Computed values

Al$_2$GaIn$_2$P$_5$ [R3m, No. 160]
functional: WC
directional harmonic mean hole mass ⟨1/m$_h$*⟩⁻¹: 0.255 m_0

AlIn$_3$P$_4$ [Amm2, No. 38], [010] axis strained uniaxially by +2%
functional: DFT (PBE)
directional harmonic mean hole mass ⟨1/m$_h$*⟩⁻¹: 0.173 m_0
elastic strain energy: 2.754 meV atom⁻¹
σ (uniaxial, tension positive): 1.772 GPa

TaScO$_4$ [P$\bar{4}$m2, No. 115]
functional: DFT (r2SCAN)
directional harmonic mean hole mass ⟨1/m$_h$*⟩⁻¹: 1.269 m_0

Ta$_2$AgLiO$_6$ [R3, No. 146]
functional: WC
remark: doubtful
directional harmonic mean hole mass ⟨1/m$_h$*⟩⁻¹: 1.844 m_0

AlScCu$_2$O$_4$ [C2/m, No. 12]
functional: DFT (r2SCAN)
remark: doubtful
directional harmonic mean hole mass ⟨1/m$_h$*⟩⁻¹: 5.324 m_0

TiHfSi$_2$O$_8$ [Pmmm, No. 47]
functional: DFT (r2SCAN)
directional harmonic mean hole mass ⟨1/m$_h$*⟩⁻¹: 2.032 m_0

MgHgSeTe [R3m, No. 160]
functional: DFT (PBE)
remark: doubtful: the gap is so narrow that the bands may be inverted
directional harmonic mean hole mass ⟨1/m$_h$*⟩⁻¹: 0.077 m_0

Mg4SSeTe2 [P3m1]
functional: mBJ
directional harmonic mean hole mass ⟨1/m$_h$*⟩⁻¹: 0.658 m_0

LaCuC$_2$O$_6$ [R$\bar{3}$, No. 148]
functional: DFT (r2SCAN)
remark: doubtful
directional harmonic mean hole mass ⟨1/m$_h$*⟩⁻¹: 4.667 m_0

K$_2$TeBr$_6$ [Fm$\bar{3}$m, No. 225], under an applied pressure of 2 GPa
functional: DFT (LDA)
directional harmonic mean hole mass ⟨1/m$_h$*⟩⁻¹: 0.979 m_0

Al$_8$Te$_2$Se$_3$S$_3$ [Cm, No. 8], -0.75% biaxial strain parallel to (100)
functional: r²SCAN+D3(BJ)
directional harmonic mean hole mass ⟨1/m$_h$*⟩⁻¹: 0.400 m_0
elastic strain energy: 1.108 meV atom⁻¹
⟨σ$_∥$⟩ (tension positive): -0.918 GPa

Al$_2$LuLaO$_6$ [I$\bar{4}$2m, No. 121], [110] axis strained uniaxially by +2%
functional: DFT (PBEsol)
remark: doubtful
directional harmonic mean hole mass ⟨1/m$_h$*⟩⁻¹: 2.774 m_0

AlGa$_2$InS$_6$ [R3, No. 146]
functional: PBE+D3(BJ)
directional harmonic mean hole mass ⟨1/m$_h$*⟩⁻¹: 0.641 m_0

alpha-Ga$_2$O$_3$, +2% [0001] uniaxial strain, lateral dimensions fixed
functional: DFT (PBEsol)
directional harmonic mean hole mass ⟨1/m$_h$*⟩⁻¹: 1.314 m_0
elastic strain energy: 3.790 meV atom⁻¹
σ (uniaxial, tension positive): 6.634 GPa

BaMg2P2 [P-3m1], +1.5% biaxial strain in the (0001) plane
functional: WC
directional harmonic mean hole mass ⟨1/m$_h$*⟩⁻¹: 0.338 m_0
elastic strain energy: 3.662 meV atom⁻¹
⟨σ$_∥$⟩ (tension positive): 1.631 GPa

Hf$_{2}$S$_{2}$SeTe, atomically thin sheet, in-plane ε$_{xx}$ = ε$_{yy}$ = +1%
functional: DFT (r2SCAN)
directional harmonic mean hole mass ⟨1/m$_h$*⟩⁻¹: 0.245 m_0
elastic strain energy: 2.067 meV atom⁻¹
average in-plane stress σ$_{2D}$ (+ tensile, − compressive): 0.861 N/m

Al2Ge4O11 [P-1], -0.5% uniaxial strain along [010]
functional: rev-vdW-DF2
directional harmonic mean hole mass ⟨1/m$_h$*⟩⁻¹: 3.195 m_0
elastic strain energy: 0.142 meV atom⁻¹
σ (uniaxial, tension positive): -0.479 GPa

GeSiO$_4$ [C2, No. 5], [001] axis strained uniaxially by +4.5%
functional: DFT (r2SCAN)
remark: doubtful
directional harmonic mean hole mass ⟨1/m$_h$*⟩⁻¹: 3.318 m_0
elastic strain energy: 1.738 meV atom⁻¹

WSnO$_5$ [Pm, No. 6]
functional: WC
remark: doubtful
directional harmonic mean hole mass ⟨1/m$_h$*⟩⁻¹: 2.146 m_0

Sr3V2O8 [R-3m], +2.4% uniaxial strain along [0001]
functional: DFT (PBEsol)
remark: doubtful
directional harmonic mean hole mass ⟨1/m$_h$*⟩⁻¹: 2.094 m_0

Hf3Ti2O10 [I4/mmm], on the lattice of Hf3Zr2O10
functional: DFT (PBEsol)
remark: doubtful
directional harmonic mean hole mass ⟨1/m$_h$*⟩⁻¹: 0.658 m_0

ZrCaO$_3$ [Cm, No. 8], -2.4% equibiaxial strain in (010), other strain components zero
functional: DFT (PBE)
remark: doubtful
directional harmonic mean hole mass ⟨1/m$_h$*⟩⁻¹: 2.824 m_0

Mo2Se3Te [P-3m1]
functional: r²SCAN+D3(BJ)
remark: doubtful: the gap is so narrow that the bands may be inverted
directional harmonic mean hole mass ⟨1/m$_h$*⟩⁻¹: 1.708 m_0

SbSCl [Pnma, No. 62]
functional: rev-vdW-DF2
directional harmonic mean hole mass ⟨1/m$_h$*⟩⁻¹: 0.673 m_0

defect chalcopyrite Ga$_2$HgSe$_4$, +1% biaxial strain parallel to (001)
functional: DFT (PBEsol)
directional harmonic mean hole mass ⟨1/m$_h$*⟩⁻¹: 0.217 m_0
elastic strain energy: 0.514 meV atom⁻¹
⟨σ$_∥$⟩ (tension positive): 0.387 GPa

TaPb$_2$AlO$_6$ [Pmm2, No. 25], cell parameters taken from ScPb$_2$TaO$_6$
functional: mBJ
remark: doubtful
directional harmonic mean hole mass ⟨1/m$_h$*⟩⁻¹: 0.861 m_0

Sn$_3$GeSi$_2$N$_8$ [C2, No. 5], [010] axis strained uniaxially by +1.6%
functional: WC
directional harmonic mean hole mass ⟨1/m$_h$*⟩⁻¹: 1.490 m_0

Pb$_2$Sn$_2$SSe$_3$ [Pm, No. 6]
functional: GLLB-SC
directional harmonic mean hole mass ⟨1/m$_h$*⟩⁻¹: 0.401 m_0

SnSi5C6 [Cm], -1.2% biaxial strain in the (001) plane
functional: DFT (r2SCAN)
directional harmonic mean hole mass ⟨1/m$_h$*⟩⁻¹: 0.743 m_0
elastic strain energy: 5.000 meV atom⁻¹
⟨σ$_∥$⟩ (tension positive): -5.966 GPa

PbHfO2S [P4/mmm], at 15 GPa
functional: rev-vdW-DF2
remark: doubtful
directional harmonic mean hole mass ⟨1/m$_h$*⟩⁻¹: 0.171 m_0

Mg3Zn2Cd3Se8 [Pm]
functional: DFT (LDA)
directional harmonic mean hole mass ⟨1/m$_h$*⟩⁻¹: 0.296 m_0

MgPbSSe [P3m1, No. 156]
functional: DFT (PBEsol)
directional harmonic mean hole mass ⟨1/m$_h$*⟩⁻¹: 0.588 m_0